Ga5AlP6 (P3m1), Sn substituting for Ga (site 3 of 5), 20% Sn | r2SCAN | largest single-site spin moment (m_max): 0.192 μB
HfTi2, (100) film, about 7 Å thick ({111} on the underlying cubic axes), with Ta for the outermost Ti | PBEsol | electron work function: 4.56 eV
GaAl2PAs2 (Imm2), (010) surface, 18.0 Å film | PBE+D3(BJ) | specific surface energy: 1.01 J m-2
W2MoSi6 (C222, no. 21), (001) surface plane, 13.2 Å film | PBE | electron work function: 4.26 eV
CrB2, (11-20) film, about 7 Å thick, with W for the outermost Cr | PBE | D(E) averaged from about 0.2 eV below to about 0.2 eV above E_F: 0.657 states/eV per atom | largest single-site spin moment (m_max): 0.000 μB
ordered GeS0.25Te0.75 (Cm, no. 8) | mBJ | computed max. energy gap near E_F: 0.395 eV | computed energy gap between occupied and unoccupied states: 0.395 eV
MgF2 (Pa-3), (001) surface, 4.9 Å film | r2SCAN | CBM depth below vacuum: 1.98 eV
Co (cobalt metal), slab cut parallel to the (0001) plane, about 14 Å thick, with Rh for the outermost Co | WC | total magnetic moment per atom: 1.31 μ_B/atom
LaPt2GeSi (Pmm2, no. 25), (010) surface plane, 15.1 Å film | PBEsol | D(E) averaged from about 0.2 eV below to about 0.2 eV above E_F: 0.511 states/eV per atom
VMnB8 (P2/m, no. 10), (110) surface plane, 4.9 Å film | PBE (remark: doubtful) | D(E) averaged from about 0.2 eV below to about 0.2 eV above E_F: 0.270 states/eV per atom
α-trisilicon tetranitride, point defect Ga_Si (site 1 of 2), 1 in 12 | PBE0 (remark: doubtful) | total magnetic moment per cell: 0.000 μB | largest single-site spin moment (m_max): 0.006 μB
Hf4TiCrC2N4 (Amm2, no. 38) | PET-OMat-S (machine-learned potential) | bulk modulus B: 236 GPa
In2O3 (diindium trioxide) (C2/m, no. 12), (110) surface plane, 6.4 Å film | LAK (remark: doubtful: it includes the strain energy of another functional's geometry) | specific surface energy: 1.02 J m-2
MnPt2Ni9 (P2/m, no. 10), point defect V_Pt^{0}, 24-atom cell | PBE | D(E) averaged from about 0.4 eV below to about 0.4 eV above E_F: 1.335 states/eV per atom | electron spin polarization in an energy window around E_F: -41.01 % | total magnetic moment per cell: 19.14 μB | largest single-site spin moment (m_max): 3.298 μB
tetragonal FeTe (P4/nmm), sheet, 1 layer | PBE+D3(BJ) | total magnetic moment per atom: 0.94 μ_B/atom
SrPbSnTiO6 (P4mm, no. 99) | PBEsol | computed energy gap: 1.73 eV
BeZnO2 (Pmn21) | HSE06@PBE | computed energy gap: 4.24 eV
ScCdInO4 (R3m, no. 160) | SevenNet-l3i5+D3(BJ) (machine-learned potential) | modulus of rigidity (Hill average): 35.41 GPa | E_Hill: 97.84 GPa | C11: 198.3 GPa | C12: 127.0 GPa | C13: 91.73 GPa | C33: 221.6 GPa
AlBAsSb (R3m, no. 160) | WC | D(E) averaged from about 0.2 eV below to about 0.2 eV above E_F: 0.190 states/eV per atom | Fermi velocity averaged over the Fermi surface: 3.929 10⁵ m/s
CsCl (caesium chloride), slab cut parallel to the (110) plane, about 14 Å thick, with F for the outermost Cl | PBEsol | IP: 4.38 eV
wurtzite AlSb (P63mc), (11-20) surface, 8.8 Å film | TPSS (remark: doubtful: it includes the strain energy of another functional's geometry) | specific surface energy: 0.49 J m-2
alpha-Sn (Fd-3m), (001) surface, 9.8 Å film, hydrogen-capped | PBEsol | computed min. direct gap: 0.599 eV; vs observed: bulk Sn (α (gray tin), Fd-3m): band gap = 0.0 eV (zero-gap)
ordered Cd0.5Zn0.5S (P3m1, no. 156), (11-20) surface plane, 3.9 Å film | PBEsol | ⟨d_NN⟩: 2.295 angstrom | film thickness t from the outermost nuclear positions: 2.540 angstrom | minimum nearest-neighbour distance: 2.243 angstrom
AgCrSe2 (silver chromium diselenide) (R3m, no. 160), (11-20) surface plane, 7.5 Å film | PBE | total magnetic moment per atom: 0.75 μ_B/atom